First-principles data

Q: What does GGA-PBEsol give for Sr2SiGeO6 in P21?
A: The hole effective mass mh* harmonically averaged over directions is 4.176 m_0, the modulus of rigidity (Hill average) is 31.15 GPa, the modulus of elasticity (Hill average) is 79.50 GPa, the isotropic Poisson ratio (VRH) is 0.276 and the vL (polycrystal) is 4.851 km s⁻¹.

Task: estimate the r²SCAN result for CaTlSeI in R3m.
Answer: hole effective mass mh* harmonically averaged over directions 0.470 m_0

Task: estimate the EV93 result for Al4BP5 in I-4m2.
Answer: hole effective mass mh* harmonically averaged over directions 0.394 m_0

Task: estimate the r²SCAN+D3(BJ) result for Cd3HgZn2Te6 in P3m1.
Answer: hole effective mass mh* harmonically averaged over directions 0.211 m_0

Task: estimate the GGA-PBEsol result for Cs2GeClBr5 in I4mm (remark: doubtful).
Answer: hole effective mass mh* harmonically averaged over directions 1.118 m_0

Q: What does PBEsol+SOC give for RbK3Po2 in P-4m2 (remark: doubtful)?
A: The hole effective mass mh* harmonically averaged over directions is 1.774 m_0.

Q: What does LDA give for Li6AsO5I in F-43m?
A: The hole effective mass mh* harmonically averaged over directions is 2.278 m_0.

Task: estimate the r²SCAN result for HfZrRh2As2 in R3m.
Answer: hole effective mass mh* harmonically averaged over directions 0.298 m_0

Q: What does GGA-PBEsol give for KNa2VSe4 in I-42m?
A: The hole effective mass mh* harmonically averaged over directions is 0.886 m_0.

Q: What does r²SCAN give for CaAg2TiS4 in I-4?
A: The hole effective mass mh* harmonically averaged over directions is 1.222 m_0.

Task: estimate the r²SCAN result for In6AlP5As2 in R3m.
Answer: hole effective mass mh* harmonically averaged over directions 0.206 m_0

Q: What does mBJ give for NaInO2 in R-3m (remark: doubtful)?
A: The hole effective mass mh* harmonically averaged over directions is 1.835 m_0.

Q: What does r²SCAN+rVV10 give for Pb2SnSTe2 in P3m1 (remark: doubtful)?
A: The hole effective mass mh* harmonically averaged over directions is 0.090 m_0.

Q: What does r²SCAN+D3(BJ) give for CaMn2O8 in P-3m1 (remark: doubtful)?
A: The hole effective mass mh* harmonically averaged over directions is 2.864 m_0.

Q: What does GGA-PBEsol give for Mg2BiSbO6 in R-3?
A: The hole effective mass mh* harmonically averaged over directions is 2.206 m_0, the modulus of rigidity (Hill average) is 77.80 GPa, the modulus of elasticity (Hill average) is 198.3 GPa, the elastic tensor component C11 is 260.2 GPa and the elastic tensor component C12 is 99.25 GPa.

Q: What does r²SCAN give for CaZrO3 in R-3c?
A: The hole effective mass mh* harmonically averaged over directions is 0.779 m_0.

Q: What does rVV10 give for La2YF3Br6 in C2/m (remark: doubtful)?
A: The hole effective mass mh* harmonically averaged over directions is 1.857 m_0.

Q: What does GGA-PBEsol give for Sn2Cd3STe4 in R3m (remark: doubtful: the gap is so narrow that the bands may be inverted)?
A: The hole effective mass mh* harmonically averaged over directions is 0.488 m_0.

Task: estimate the GGA-PBEsol result for Ti4Pt4Pb3Si in Amm2.
Answer: hole effective mass mh* harmonically averaged over directions 0.682 m_0, modulus of rigidity (Hill average) 52.69 GPa, modulus of elasticity (Hill average) 140.8 GPa, isotropic Poisson ratio (VRH) 0.336 and vL (polycrystal) 4.298 km s⁻¹

Q: What does HSE give for Na2SnCl4F2 in C2/m (remark: doubtful)?
A: The hole effective mass mh* harmonically averaged over directions is 2.216 m_0.

Q: What does r²SCAN give for AgInS2O8 in C2/m (remark: doubtful)?
A: The hole effective mass mh* harmonically averaged over directions is 4.704 m_0.

Task: estimate the HSE result for SrSnWO6 in P312 (remark: doubtful).
Answer: hole effective mass mh* harmonically averaged over directions 5.975 m_0

Q: What does r²SCAN+rVV10 give for HgTlAs3O6 in R3?
A: The hole effective mass mh* harmonically averaged over directions is 1.366 m_0.

Task: estimate the TASK result for Ga2BP3 in I-4m2.
Answer: hole effective mass mh* harmonically averaged over directions 0.239 m_0

Q: What does HSE give for Rb2SnCd2Te4 in C2/m (remark: doubtful)?
A: The hole effective mass mh* harmonically averaged over directions is 0.680 m_0.

Q: What does TPSS give for Pb6SSe5 in C2/m (remark: doubtful)?
A: The hole effective mass mh* harmonically averaged over directions is 0.129 m_0.

Task: estimate the LDA result for Na2ZrCl6 in R-3.
Answer: hole effective mass mh* harmonically averaged over directions 0.951 m_0, modulus of rigidity (Hill average) 11.00 GPa, modulus of elasticity (Hill average) 28.19 GPa, elastic tensor component C11 40.88 GPa and elastic tensor component C12 16.18 GPa

Q: What does GGA-PBEsol give for NaAgPbSnCl6 in R3?
A: The hole effective mass mh* harmonically averaged over directions is 2.007 m_0, the modulus of rigidity (Hill average) is 4.92 GPa, the modulus of elasticity (Hill average) is 13.88 GPa, the elastic tensor component C11 is 34.95 GPa, the elastic tensor component C12 is 27.73 GPa and the elastic tensor component C13 is 21.36 GPa.

Task: estimate the r²SCAN+D3(BJ) result for NaLiCdTiO4 in I-4.
Answer: hole effective mass mh* harmonically averaged over directions 2.808 m_0 and ω_max(Γ) of the simulation cell 741.0 cm-1

Task: estimate the rSCAN result for MgAgGaTe3 in Cm (remark: doubtful).
Answer: hole effective mass mh* harmonically averaged over directions 0.602 m_0

Q: What does r²SCAN+rVV10 give for Mg3ZnSe2Te2 in Amm2 (remark: doubtful)?
A: The hole effective mass mh* harmonically averaged over directions is 0.426 m_0.

Task: estimate the WC result for RbLaSeTe in R3m.
Answer: hole effective mass mh* harmonically averaged over directions 0.567 m_0